Computed values

* HCl* + O* → OH* + Cl* step on the Al-terminated (100) facet of RuAl: RPBE//rev-vdW-DF2 (remark: not checked against measurements) ΔrE for separately adsorbed species -1.90 eV
* amorphous SiCN:H dielectric whose H atomic fraction is 39% (represented by Si36N22C28H54), reaction Si-CH3 + H2 → Si-H + CH4 of one molecule with one Si-CH3 bond, for cleavage of one typical Si–C bond of length 1.88 Å, Si center bound to 4 C, departing C bound to 3 H and 1 Si, angles at C of 107°, 113° and 115° to the bond: r2SCAN on r2SCAN+rVV10 geometries (remark: the same calculation in r2SCAN+rVV10 missed its lab check on reaction energies; the glass is a bond-switching model) reaction energy (relative to the gas-phase molecule and pristine glass, by-product in the gas phase, negative if exothermic) -0.38 eV
* Cu (111), bare, reaction C2H3O2* → CH3* + CO2 at a full inhibitor layer of acetic acid (bound by AcOH → C2H3O2* + ½ H2; 6.7 per nm²), slab cell with a surface area of 1.48 nm²: RPBE//r2SCAN+rVV10 (remark: r2SCAN+rVV10 missed its lab check on layers' densities and losses) ΔE_rxn to the separated products 0.02 eV
* dissociation of adsorbed Al(CH3)F2 into adsorbed Al(CH3)F and F on Mo(321): optB88-vdW//rev-vdW-DF2 (remark: this method puts whole depositions too far uphill) ΔrE for separately adsorbed species -0.13 eV
* decomposition CNH2* → CNH* + H* over Al-terminated γ-TiAl(110): rev-vdW-DF2 (remark: not checked against measurements) ΔrE for separately adsorbed species -0.36 eV
* dissociation of adsorbed CH3CH2CH2CH2 into adsorbed CH3CH2CH2CH and H on Ni(111): r2SCAN+rVV10//rev-vdW-DF2 (remark: not checked against measurements) ΔrE for separately adsorbed species -0.14 eV
* Si4O5N2 in non-crystalline form, reaction Si-O + H2O → Si-OH + H-O of one molecule with one Si-O bond, one representative site, d(Si–O) = 1.62 Å, ∠Si–O–Si = 124°, attacked Si bound to 3 O + 1 N, leaving O to 2 Si: r2SCAN+rVV10 (remark: this method missed its lab check on reaction energies; a learned potential made the glass; the attacked bond doesn't fully break) energy of reaction from the separated gas molecule and glass, negative when energetically favored 1.12 eV
* the reaction SiHI2* → SiHI* + I* on Si-terminated TaSi2(10-12): rev-vdW-DF2 (remark: not checked against measurements; the surface itself rearranges) ΔrE for separately adsorbed species -0.81 eV